{"formula": "GaF₃(011̄2) carrying one additional GaF₃ formula unit", "case": "reaction Ga* + 3 F* + CH4(g) → GaF2(CH3)(g) + HF(g) at the added Ga atom (originally bonded to 6 F), cell area 2.01 nm²", "xc": "r²SCAN+rVV10", "remark": "this method missed its lab check on which materials etch", "overall reaction energy per atom removed [eV]": 3.55}
{"formula": "gas-phase reaction AlH2(OH) → AlH(OH) + H", "xc": "PBE0-D3(BJ)", "Al-H distance to the leaving ligand in the reactant [Å]": 1.583, "total Wiberg-Mayer bond order to the leaving ligand": 0.89, "relaxed force constant of the bond that breaks [N/m]": 212, "Bader charge on the leaving ligand in the reactant [e]": -0.74, "electronic dissociation energy to unrelaxed fragments [kJ/mol]": 347}
{"formula": "an adlayer of iPr-dad on Co/Si-terminated CoSi2(110)", "case": "1.62 nm² cell, iPr-dad: 1,4-diisopropyl-1,4-diazabutadiene", "xc": "rev-vdW-DF2", "remark": "not checked against measurements; a forced packing, past saturation", "mean adsorption energy per adsorbate (negative if bound) (3.1 per nm²) [eV]": -0.66}
{"formula": "the gas-phase reaction PMe3 + H2O → PMe2(OH) + CH4", "xc": "ωB97M(2)//PBE0-D3(BJ)", "remark": "not checked against measurements; the barrier from the reactants' complex may be much higher", "activation enthalpy at 298 K (one step, from separated reactants) [kJ/mol]": 301.5}
{"formula": "RhGa₃", "sg": "Cmcm, no. 63", "case": "r2SCAN-relaxed structure, a < c < b", "xc": "PBEsol", "mean Fermi velocity [×10⁵ m/s]": 6.18}
{"formula": "beta-silicon nitride", "sg": "P6₃/m, no. 176", "case": "Oᵢ–Hf_Si center, charge -2, C1 but nearly Cs symmetry, atom: the defect's O, with 1 Si and 1 Hf as neighbours", "xc": "r²SCAN", "on-site force constant (stiffest axis, with all other atoms held) [eV/Å²]": 39.8, "on-site force constant (middle axis, with all other atoms held) [eV/Å²]": 13.7, "on-site force constant (softest axis, with all other atoms held) [eV/Å²]": 4.48}
{"formula": "Ruddlesden-Popper Ba2ZrO4", "case": "stress-free, space group I4/mmm, the ideal Ruddlesden-Popper cell's axes a ≤ b", "xc": "r²SCAN+rVV10", "remark": "functionals give different space groups", "lattice constant a [Å]": 4.182, "lattice constant b [Å]": 4.182, "lattice constant c [Å]": 13.436, "volume per formula unit [Å³]": 117.51}
{"formula": "N₂ adsorbed on the hydroxylated (101̄0) surface of wurtzite ZnO carrying 3.0 terminal OH, 3.0 bridging OH and 3.0 H₂O per nm²", "case": "molecularly adsorbed at 0.75 per nm²", "xc": "r²SCAN+rVV10", "shortest nonbonded distance from adsorbate N to surface Zn [Å]": 3.43, "largest change in N-N bond length on adsorption [Å]": 0.001}
{"formula": "monoclinic ZrO2", "sg": "P21/c", "case": "interstitial Li, with the pure elements as reservoirs", "xc": "rev-vdW-DF2 with HSE06 band edges", "remark": "a lower state may be missing; not checked against measurements", "formation energy with Fermi level in mid gap [eV]": -1.17, "most stable charge with Fermi level in mid gap [e]": 1}
{"formula": "freestanding (210)-oriented brookite (Pbca) TiO₂ film 4 cation layers thick", "case": "indices in the a, b, c = 9.2, 5.4, 5.1 Å setting, adsorbate-free", "xc": "r²SCAN+rVV10", "remark": "not checked against measurements; the k-mesh can miss a band edge", "ionisation energy (mean of both faces) [eV]": 7.56, "electron affinity (mean of both faces) [eV]": 4.83, "calculated band gap (counting any surface states) [eV]": 2.73}
{"formula": "amorphous Ru₅₀Ta₅₀ with one added K atom", "case": "relaxed from the largest voids, site-averaged", "xc": "r²SCAN", "remark": "a learned potential made the glass", "Bader charge of K (at rest) [e]": 0.48, "Bader volume of K (at rest) [Å³]": 13.4, "magnetic moment of K (at rest) [μB]": 0.0, "distance from K to its nearest atom (at rest) [Å]": 2.65}
{"formula": "a free-standing (110) film of 6 cation layers cut from tetragonal (P42/nmc) Hf0.5Zr0.5O2", "case": "indexed on a 3.6 × 3.6 × 5.2 Å cell, Hf and Zr in alternate planes, at -1.5% biaxial strain, bare", "xc": "HSE06 on r²SCAN+rVV10 geometries", "remark": "not checked against measurements", "energy of the equally strained crystal that it was cut from relative to the bulk monoclinic (P21/c) phase without strain [meV per cation]": 145.6}
{"formula": "aluminum antimonide", "case": "Mo_Al center", "xc": "DD-RSH-CAM", "zero phonon line (hole capture at charge -1) [eV]": 1.08, "relaxation energy (hole capture at charge -1) [eV]": 0.16, "mean phonon energy (hole capture at charge -1) [meV]": 28, "lower bound on the Huang Rhys factor (hole capture at charge -1)": 5.8, "classical barrier to nonradiative capture (hole capture at charge -1) [eV]": 1.31, "emission peak if radiative (hole capture at charge -1) [eV]": 0.92}
{"formula": "the reaction CH3CHCH2* → CH3CCH2* + H* on Co(0001)", "xc": "RPBE//rev-vdW-DF2", "remark": "not checked against measurements", "reaction energy (each species adsorbed separately) [eV]": 0.23}
{"formula": "amorphous In-Ga oxide (In:Ga = 1:5)", "case": "Ga atom (bonded to 4 O at 1.81 to 1.87 Å), defect-free, quenched sample 1", "xc": "r²SCAN with semicore states", "remark": "such values missed their lab check; a learned potential made the glass", "quadrupole coupling C_Q of ⁷¹Ga [MHz]": -16.3}
{"formula": "wet-etch reaction in which aqueous HF₂⁻ breaks the Si-Si bond of silicon modeled as a SiH₂(OH)-SiH(SiH₃)₂ cluster", "case": "plus 3 explicit H2O, etchant conc. 1 M, proceeding associatively", "xc": "ωB97M-V/C-PCM//B3LYP-D4", "remark": "this method missed its lab check", "Gibbs energy of the reactant complex relative to the separated reactants (25 °C) [kJ/mol]": 24.2, "Gibbs energy of the first transition state relative to the separated reactants (Si-F forms, 25 °C) [kJ/mol]": 54.2, "Gibbs energy of the first intermediate relative to the separated reactants (adduct, 25 °C) [kJ/mol]": 27.4, "Gibbs energy of the second transition state relative to the separated reactants (Si-Si breaks, 25 °C) [kJ/mol]": 38.3, "Gibbs energy of the second intermediate relative to the separated reactants (with the bond broken and a new group on the center, 25 °C) [kJ/mol]": 33.5, "Gibbs energy of the third transition state relative to the separated reactants (H transfer, 25 °C) [kJ/mol]": 34.1}
{"formula": "borosilicate glass with four B to 15 Si (modelled as Si30B8O72)", "case": "reaction B-O + H2O → B-OH + H-O of one molecule with one B-O bond, lowest found in a search over such bonds", "xc": "PBE0-D3(BJ) on r²SCAN+rVV10 geometries", "remark": "barely checked against measurements; the glass is a bond-switching model; probably about 0.2 eV too low, to judge by coupled cluster on molecules", "transition-state energy (relative to the free gas and the empty glass) [eV]": 0.35}
{"formula": "amorphous In-Ga-Zn-O (In:Ga:Zn = 1:3:2)", "case": "O atom (neighbours Ga at 1.82 Å (which has 3 O), Zn at 2.01 Å (5 O), In at 2.18 Å (6 O), Zn at 2.47 Å (5 O); 2.62 Å from the defect) at an O vacancy holding two H (charge +1; as one H on metal and a hydroxyl; the missing O was bonded to 2 Ga and 2 Zn; nearest metals Zn at 1.7 Å, Ga at 1.9 Å, Ga at 2.3 Å, Zn at 2.5 Å and Ga at 3.4 Å)", "xc": "HSE06 on r²SCAN geometries", "remark": "not checked against measurements; a learned potential made the glass; it may ionize in a larger cell; this form is never the stable one in HSE06", "isotropic ¹⁷O hyperfine coupling [MHz]": -63.9, "principal ¹⁷O hyperfine value (smallest in size) [MHz]": -54.1, "principal ¹⁷O hyperfine value (middle in size) [MHz]": -54.4, "principal ¹⁷O hyperfine value (largest in size) [MHz]": -83.4}
{"formula": "gaseous ZnCl2 in the saturated vapor over solid ZnCl2", "case": "framework structure, space group Pna21, 4 formula units per primitive cell", "xc": "r²SCAN-D4//rev-vdW-DF2", "remark": "the same calculation in rev-vdW-DF2 missed its lab check on differences between like compounds; melting and decomposition are ignored", "mole fraction (at the temperature where the vapor pressure is 1 Torr)": 0.98}
{"formula": "gas-phase reaction ZnCl2(OH2) → ZnCl2 + H2O", "xc": "PBE0-D3(BJ)", "remark": "not checked against measurements", "bond dissociation enthalpy at 298 K [kJ/mol]": 52.6, "reaction entropy at 298 K and 1 bar [J/(mol K)]": 104}
{"formula": "a 5-atom Rh cluster on bare AlN(10-10)", "case": "unreacted with the surface", "xc": "PBEsol", "remark": "the same calculation in r2SCAN+rVV10 missed its lab check; a larger cell may hold a lower, longer shape", "energy of the heaped or upright form less the flat-lying form [eV]": -0.06}
{"formula": "SiF2I2 adsorbed on Si-terminated C49-TiSi2(021) (axes a < c < b)", "xc": "detailed balance with unit sticking on optB88-vdW//rev-vdW-DF2", "remark": "the same calculation in rev-vdW-DF2 missed its lab check on binding energies", "log10 of the desorption rate constant in s⁻¹ (200 °C)": 11.8, "log10 of the desorption rate constant in s⁻¹ (300 °C)": 12.7, "log10 of the desorption rate constant in s⁻¹ (400 °C)": 13.2}
{"formula": "the aqueous conversion of [Ce(C2H4NO2)(OH)(H2O)5]⁺ (distorted dodecahedral, doublet, ligand bound by 1 amine N and 1 carboxyl O) to [Ce(C2H4NO2)(OH)(H2O)4]⁺ (pentagonal bipyramidal, doublet, ligand bound by 1 amine N and 1 carboxyl O)", "case": "balanced by liquid water; ligand, in any protonation state: glycinate", "xc": "ωB97M-V/SMD//B3LYP-D4 with no outer waters", "remark": "not checked against measurements", "standard Gibbs energy change at 25 °C [kJ/mol]": 1.5}
{"formula": "hydrogen transfer from adsorbed SiH₃F to the Si-terminated (101̄1) surface of hexagonal MoSi₂ to form adsorbed SiH₂F", "xc": "r²SCAN+rVV10//rev-vdW-DF2", "remark": "the same calculation in rev-vdW-DF2 missed its lab check; the saddle is mainly another motion than the bond's breaking", "activation barrier from the adsorbed reactant [eV]": 0.24, "energy of the transition state relative to the gas-phase reactant [eV]": -0.03}